Calculated properties

According to HSE06-D3(BJ) on r2SCAN+rVV10 geometries, a parallel bilayer of H-WTe2 on HfS2 midway between AbC AbA and AbC BcB stacking (stacking order: bottom → top, anions: uppercase, in-plane lattices: strained to match) (remark: not checked against measurements; rough, as the gap is nearly or fully closed; sensitive to the layer spacing, which this method didn't relax) has an energy relative to AbC AbA stacking of 33.05 meV per unit cell.